Calculations on La₂CuAl₆Si₄ (R-3m) with r2SCAN meta-GGA yield a DOS at the Fermi level of 0.24 per eV per atom. Calculations on Au₂ZnGa₂ (P6₃/mmc) with r2SCAN meta-GGA yield a DOS at the Fermi level of 0.32 per eV per atom. With r2SCAN+rVV10, we obtain for CsVSe₃ (C222₁) a DOS at the Fermi level of 0.24 per eV per atom. Calculations on Y3Mg4Cu4 (Immm) with r2SCAN meta-GGA yield a DOS at the Fermi level of 0.72 per eV per atom. With r2SCAN+rVV10, we obtain for LaS (P63/mmc) a DOS at the Fermi level of 0.20 per eV per atom. Calculations on Ca₃Pt₂Ga₉ (Immm) with r2SCAN meta-GGA yield a DOS at the Fermi level of 0.31 per eV per atom. With r2SCAN meta-GGA, we obtain for LaNi2GaSb (P4/nmm) a DOS at the Fermi level of 0.54 per eV per atom. With r2SCAN meta-GGA, we obtain for Mg2TiAl5 (I4/mmm) a DOS at the Fermi level of 0.37 per eV per atom.